Crystal, Space group, System, Theory, Remark, Result
AlBAsSb, Pmm2, "+1% biaxial strain in the (001) plane, other dimensions held", PBEsol, -, "N(E) within ~0.2 eV of EF 0.072 states/eV per atom; strain energy per atom 2.203 meV/atom; average in-plane normal stress (+ tensile, − compressive) 1.718 GPa"
LaZrSi, P4/nmm, -, optB86b-vdW, -, N(E) within ~0.2 eV of EF 1.288 states/eV per atom
Au7Cu intermetallic, Fmmm, -, PBEsol, -, N(E) within ~0.2 eV of EF 0.278 states/eV per atom; Hill-averaged shear modulus GH 23.81 GPa; modulus of elasticity (Hill average) 68.30 GPa; Poisson's ratio (Hill) 0.434; longitudinal sound velocity vl (polycrystalline) 3.348 km s⁻¹; shear sound speed (polycrystalline) 1.142 km s⁻¹
Ta2BeCo3 intermetallic, R-3m, on the lattice of Ta2BeNb3, r²SCAN, -, N(E) within ~0.2 eV of EF 0.666 states/eV per atom; electron spin polarization in an energy window around EF -22.56 %; maximum site-projected spin moment 2.172 μB
Ni2LuB2C, I4/mmm, +1% uniaxial strain along [001], SCAN+rVV10, -, N(E) within ~0.2 eV of EF 0.488 states/eV per atom; strain energy per atom 0.976 meV/atom; σ_uniaxial (tensile > 0) 3.219 GPa
RhPt, P4/mmm, -, HISS, -, N(E) within ~0.2 eV of EF 1.193 states/eV per atom
SrHfPt2 intermetallic, P4/mmm, -, PBEsol, -, N(E) within ~0.2 eV of EF 0.546 states/eV per atom; Fermi velocity averaged over the Fermi surface 5.048 10⁵ m/s
SrCu intermetallic, R-3m, "-3% uniaxial strain along [0001], other dimensions held", PBEsol+D3(BJ), -, N(E) within ~0.2 eV of EF 0.563 states/eV per atom; Fermi velocity averaged over the Fermi surface 4.780 10⁵ m/s
CSi3, P2/m, -, PBEsol, -, N(E) within ~0.2 eV of EF 0.188 states/eV per atom
LaAgGa2Al, I-4m2, -, r²SCAN, -, N(E) within ~0.2 eV of EF 0.249 states/eV per atom; Hill-averaged shear modulus GH 53.49 GPa; modulus of elasticity (Hill average) 132.2 GPa; C11 145.6 GPa; C12 41.49 GPa; C13 57.74 GPa
La2Al3Ge (lanthanum aluminum germanide), P-6m2, on the lattice of Sr2Al3Ge, revTPSS, -, N(E) within ~0.2 eV of EF 0.483 states/eV per atom
Fe2CoIr6 intermetallic, P-31m, "+4.5% biaxial strain in the (0001) plane, other dimensions held", PBEsol+SOC, -, N(E) within ~0.2 eV of EF 1.089 states/eV per atom; maximum site-projected spin moment 2.715 μB; magnitude of the largest atomic orbital magnetic moment 0.119 μB
Ti4In3 intermetallic, P6/mmm, -, MS0, -, N(E) within ~0.2 eV of EF 0.488 states/eV per atom
Mo3Nb3Ge2Si, P-62m, -, r²SCAN, -, N(E) within ~0.2 eV of EF 0.361 states/eV per atom
Ag2ScGe (silver scandium germanide), P4/mmm, -, MS0, -, N(E) within ~0.2 eV of EF 0.509 states/eV per atom
Ga4AsBi3, I-42m, -, PBEsol, -, N(E) within ~0.2 eV of EF 0.062 states/eV per atom
CaIr2SiGe, I4mm, -1% biaxial strain in the (100) plane, PBEsol, -, "N(E) within ~0.2 eV of EF 0.278 states/eV per atom; strain energy per atom 2.876 meV/atom; average in-plane normal stress (+ tensile, − compressive) -2.786 GPa"
Lu2AsBi, R-3m, "+2.4% biaxial strain in the (0001) plane, other dimensions held", PBEsol, -, "N(E) within ~0.2 eV of EF 0.179 states/eV per atom; Fermi velocity averaged over the Fermi surface 6.834 10⁵ m/s; strain energy per atom 14.01 meV/atom; average in-plane normal stress (+ tensile, − compressive) 3.539 GPa"
Pt3Zn2Al intermetallic, Cmmm, -, vdW-DF-C09, -, N(E) within ~0.2 eV of EF 0.270 states/eV per atom
Zr2MoCu, P4/mmm, -, WC, -, N(E) within ~0.2 eV of EF 0.910 states/eV per atom; Fermi velocity averaged over the Fermi surface 3.587 10⁵ m/s
Zr2RuCo3 intermetallic, R-3m, -, HISS, "doubtful: the cells may be in different spin or electronic states, so their differences needn't come from the stated change", N(E) within ~0.2 eV of EF 0.592 states/eV per atom
HfAu4Al intermetallic, Cmmm, -, PBEsol, -, N(E) within ~0.2 eV of EF 0.151 states/eV per atom; Hill-averaged shear modulus GH 49.40 GPa; modulus of elasticity (Hill average) 135.0 GPa; Drude plasma energy ħω_p averaged over directions 4.188 eV; direction-averaged ρλ 27.49 10⁻¹⁶ Ω m²; Poisson's ratio (Hill) 0.367
AgIrCaBaN, Imma, -1% biaxial strain in the (001) plane, BEEF-vdW, -, "N(E) within ~0.2 eV of EF 0.446 states/eV per atom; strain energy per atom 2.668 meV/atom; average in-plane normal stress (+ tensile, − compressive) -1.855 GPa"
PtCoO2, R-3m, -, rev-vdW-DF2, -, N(E) within ~0.2 eV of EF 0.198 states/eV per atom; Fermi velocity averaged over the Fermi surface 5.814 10⁵ m/s
Ti2NiAl3, P3m1, on the lattice of Ti2AgAl3, LDA, -, N(E) within ~0.2 eV of EF 0.870 states/eV per atom
MoN (molybdenum nitride), P6_3/mmc, "+2.4% biaxial strain in the (10-10) plane, other dimensions held", LAK, -, N(E) within ~0.2 eV of EF 0.368 states/eV per atom
YHf2N3 (yttrium hafnium nitride), P-3m1, "+2% uniaxial strain along [0001], other dimensions held", r²SCAN+D3(BJ)-ATM, -, N(E) within ~0.2 eV of EF 0.248 states/eV per atom; strain energy per atom 6.755 meV/atom; σ_uniaxial (tensile > 0) 8.597 GPa
BaCaZn, P4/nmm, -, HSE06, -, N(E) within ~0.2 eV of EF 0.876 states/eV per atom; Hill-averaged shear modulus GH 11.40 GPa; modulus of elasticity (Hill average) 27.98 GPa; C11 37.24 GPa; C12 6.88 GPa; C13 9.78 GPa
AlPt2In intermetallic, Pmm2, -, BLYP, -, N(E) within ~0.2 eV of EF 0.357 states/eV per atom; Fermi velocity averaged over the Fermi surface 7.693 10⁵ m/s
Ir2ZnGe (iridium zinc germanide), P4/mmm, -, LDA, -, N(E) within ~0.2 eV of EF 0.377 states/eV per atom
Ti2C, P42/mnm, on the lattice of Zr2C, HSE06, -, N(E) within ~0.2 eV of EF 0.609 states/eV per atom
HfW intermetallic, Fd-3m, -, HISS, -, N(E) within ~0.2 eV of EF 0.727 states/eV per atom; Fermi velocity averaged over the Fermi surface 6.462 10⁵ m/s